Task: estimate the GGA-PBEsol result for tetragonal MgLi5P in P4/mmm.
Answer: formation energy -0.30 eV per atom

Task: estimate the PET-OMat-S (machine-learned potential) result for trigonal Zn2SSe in P3m1 (+0.75% uniaxial strain along [11-20]).
Answer: minimum optical phonon frequency ω_min at the Γ point (imaginary modes negative) 62.24 1/cm

Q: What does vdW-DF-cx give for MgZnO2 in P4/mmm (-0.8% uniaxial strain along [110])?
A: The average volume per atom is 9.7 Å^3/atom.

Q: What does WC give for monoclinic HfW2N3 in P2/m (at 10 GPa)?
A: The mean density of states in a window of roughly ±0.4 eV centred on EF is 0.521 states/eV per atom.

Task: estimate the PBE+U result for orthorhombic InNi3F7 in Imma.
Answer: formation energy -2.18 eV per atom

Q: What does HSE give for a sheet of PtAsF (+0.75% uniaxial strain in its plane, at right angles to a shortest lattice vector)?
A: The computed electronic band gap is 2.74 eV.

Q: What does PBE+D3(BJ) give for hexagonal ZrVS4 in P-6m2 (-1% biaxial strain in the (0001) plane)?
A: The net magnetic moment μ is 0.13 μB per atom.

Q: What does rev-vdW-DF2 give for orthorhombic Sn2WMoS8 in Pmm2 (-3% biaxial strain in the (100) plane) (remark: doubtful: it includes the strain energy of another functional's geometry)?
A: The E_strained − E_unstrained is 6.393 meV atom⁻¹.

Q: What does GGA-PBEsol give for trigonal Ba3SeTe2 in P3m1 (P3m1 order with 31% unlike pairs)?
A: The mass density is 5.208 g cm⁻³, the mean NN distance is 3.388 Å, the lattice parameter a is 4.727 Å and the c-axis length is 24.59 Å.

Q: What does LDA give for 1T-titanium(IV) selenide in P-3m1 (-1% biaxial strain in the (0001) plane)?
A: The mean density of states in a window of roughly ±0.2 eV centred on EF is 0.331 states/eV per atom and the mean carrier speed at the Fermi energy is 4.464 10⁵ m/s.

Task: estimate the GGA-PBEsol result for tetragonal Mg4As2Te in P4/mmm (on the lattice of Mg4As2Se).
Answer: mean NN distance 2.681 Å and mean distance between the tellurium site and the 6 closest atoms 2.704 Å

Q: What does rVV10 give for orthorhombic InBN2 in Pmma?
A: The formation energy is 0.04 eV per atom.